Relaxed structures from a DFT study of gaseous As(SMe)3; name: tris(methanethiolato)arsine

They can include metastable forms and fragments. An ion may have rearranged or come apart. Learned potentials proposed many of the starting structures.

The neutral form of As(SMe)3 (1 As, 3 C, 9 H and 3 S atoms, singlet), relaxed in ωB97X-D3(BJ):
16
pbc="F F F"
As -0.599 0.872 0.285
C 1.688 -1.259 -0.242
S 1.559 0.38 0.495
H 1.05 -1.971 0.298
H 2.74 -1.567 -0.16
H 1.392 -1.229 -1.299
C -1.307 -0.694 2.776
S -1.572 -0.982 1.011
H -1.736 -1.555 3.308
H -0.234 -0.632 3.003
H -1.815 0.221 3.112
C -0.168 1.8 -2.562
S -0.983 0.358 -1.836
H -0.645 2.735 -2.236
H -0.27 1.709 -3.652
H 0.9 1.814 -2.302

The cation of As(SMe)3 (1 As, 3 C, 9 H and 3 S atoms, charge +1, doublet), relaxed in ωB97X-D3(BJ):
16
pbc="F F F"
As 0.004 -0.001 0.003
C 1.781 0.62 2.416
S 1.635 1.219 0.712
H 2.523 1.283 2.883
H 0.829 0.712 2.953
H 2.156 -0.411 2.437
C 1.239 -0.315 -2.776
S -0.261 0.439 -2.092
H 1.196 -1.408 -2.698
H 1.236 -0.029 -3.837
H 2.14 0.088 -2.298
C -2.978 -0.55 0.397
S -1.778 0.655 1.026
H -2.765 -1.552 0.787
H -3.946 -0.209 0.788
H -3.011 -0.543 -0.7

The anion of As(SMe)3 (1 As, 3 C, 9 H and 3 S atoms, charge -1, doublet), relaxed in ωB97X-D3(BJ):
16
pbc="F F F"
As -0.513 1.366 1.202
C 1.777 -0.789 0.619
S 1.628 0.787 1.492
H 1.255 -1.577 1.181
H 2.846 -1.044 0.552
H 1.335 -0.706 -0.385
C -1.987 -1.475 0.842
S -1.555 -0.341 2.191
H -2.518 -2.326 1.299
H -2.643 -0.985 0.111
H -1.092 -1.834 0.319
C 0.374 1.877 -1.91
S -0.761 0.527 -1.509
H 0.062 2.818 -1.426
H 0.391 2.046 -2.999
H 1.402 1.656 -1.577

The neutral form of As(SMe)2 (1 As, 2 C, 6 H and 2 S atoms, doublet), relaxed in ωB97X-D3(BJ):
11
pbc="F F F"
As -0.243 0.06 -0.402
C 1.872 -1.839 -1.469
S 1.366 -1.309 0.188
H 2.631 -2.611 -1.335
H 1.032 -2.266 -2.017
H 2.302 -1.01 -2.03
C -1.924 1.848 1.39
S -0.283 1.093 1.534
H -1.988 2.481 0.505
H -2.701 1.085 1.36
H -2.064 2.468 2.275

The cation of As(SMe)2 (1 As, 2 C, 6 H and 2 S atoms, charge +1, singlet), relaxed in ωB97X-D3(BJ):
11
pbc="F F F"
As -0.83 -0.142 1.416
C 1.926 1.105 1.221
S 0.724 0.356 0.08
H 2.835 0.508 1.174
H 1.548 1.133 2.243
H 2.118 2.117 0.868
C -1.595 -1.007 -1.537
S -2.261 -1.027 0.142
H -0.675 -1.589 -1.585
H -2.362 -1.473 -2.156
H -1.428 0.019 -1.864

The anion of As(SMe)2 (1 As, 2 C, 6 H and 2 S atoms, charge -1, singlet), relaxed in ωB97X-D3(BJ):
11
pbc="F F F"
As -1.012 0.117 -1.503
C 1.637 -1.568 -0.953
S -0.116 -1.677 -0.499
H 2.178 -2.409 -0.506
H 1.749 -1.596 -2.039
H 2.051 -0.631 -0.577
C -1.386 1.541 1.326
S -0.281 1.707 -0.102
H -2.42 1.722 1.026
H -1.306 0.53 1.731
H -1.094 2.263 2.096
